Calculated properties

Formula	Symmetry	Case	Method	Remark	Result	experiment
Ba2 La2 Se5	Cmce, #64	-	a fit to the RPA's screening (on r²SCAN's bands)	-	inverse screening length 1.23 Å⁻¹	-
orthorhombic ZnSiN2	-	-	r2SCAN meta-GGA	-	computed Kane energy at the minimum direct band gap 2.26 eV	-
ZnMoO4	P2/c	-	Boltzmann equation in r²SCAN	-	wave-like tunneling fraction of the lattice thermal conductivity at room temperature from the Boltzmann transport equation with r2SCAN 12.23 %; κph anisotropy ratio (max/min, 300 K, r2SCAN-BTE) 2.90; lowest directional κL at room temperature (r2SCAN) 1.86 W/(m·K); mean phonon Γ/ω at room temperature (r2SCAN BTE) 3.15 %; average lattice thermal conductivity at room temperature from the Boltzmann transport equation with r2SCAN 3.58 W/(m·K)	-
Bi8 Pt3 Rh1	P2/m, #10	-	r2SCAN meta-GGA	-	plasma energy ħω_p (r2SCAN) 4.07 eV; electrical resistivity of a square nanowire 8 nm wide at room temperature (r2SCAN) 35.4 μΩ·cm; ρph(77 K) from Ziman's formula with r2SCAN 3.90 μΩ·cm; Drude mean free time of electrons at room temperature from the r2SCAN functional 15.7 fs; phonon-limited (1/ρ)(dρ/dT) at room temperature from r2SCAN 0.344 % per K; resistivity anisotropy ρ_max/ρ_min (r2SCAN) 1.37	-
Cr1 O4 Rb2	Pnma, #62	-	r2SCAN meta-GGA	-	bulk modulus K 28 GPa	-
Mg1 Si2	P4332, #212	-	r²SCAN, with independent particles	-	film extinction coefficient at 193 nm 2.46; film refractive index at 193 nm 0.65	-
O6 Sn2 Th1	C2/m, #12	-	HSE06 hybrid DFT	-	HSE06 BTE lattice thermal conductivity κL in the best-conducting direction at room temperature 11.27 W/(m·K)	-
CdI2-type TiTe2	-	-	vdW-DF3-opt2	-	density ρ 6.38 g/cm^3; decomposition energy (negative if stable) -28 meV/atom; Fermi-level density of states 0.51 per eV per atom	density 6.28 g/cm³
L12 TiPd3	Pm-3m, #221	(111) face	r2SCAN meta-GGA	-	vacuum work function 4.96 eV	-
Cu1 In1 Mg2 S4	Pmn21, #31	-	DD-RSH-CAM with spin-orbit coupling	-	computed smallest vertical gap relative to the band gap Eg, both from DD-RSH-CAM 0.00 eV	-
AgCd2GaS4	Pmn21	-	HSE06 hybrid DFT	-	formation energy per atom -0.71 eV/atom	-
Ca2 Ga2 S5	Pbca, #61	(011) face	r2SCAN meta-GGA	perhaps lowered by a distortion	specific surface energy 0.60 J/m²	-
C3 Ta2 V1	P-3m1, #164	-	r2SCAN meta-GGA	-	cell volume per atom 10.5 Å³ per atom	-
Cu2 Ge1 S3 Te1 Zn1	P1, #1	temperature: 600, bands: hse06, carriers: electrons, doping: 19	AMSET without the carriers' screening of phonons (r²SCAN's bands fitted to HSE06's, with spin-orbit coupling)	-	n-type carrier mobility at 600 K computed with AMSET 158 cm2/V·s; μe (AMSET, 600 K, second-best axis) 156 cm2/V·s; relative contribution of polar optical phonons to electron scattering in the pure crystal at 600 K 88 %; intrinsic electron–polar-phonon scattering rate at 600 K 33.7 per ps; electron mobility at n = 10¹⁹ cm⁻³ and 600 K (AMSET) 97 cm2/V·s; σ (AMSET, ne = 10¹⁹ cm⁻³, T = 600 K) 156 S/cm	-
Co2 Ge3 Y3	Cmcm, #63	-	r2SCAN meta-GGA	-	computed band gap 0.00 eV	-
Sb3TeSe2	P-3m1	-	r²SCAN+rVV10	-	formation energy per atom -0.19 eV/atom	-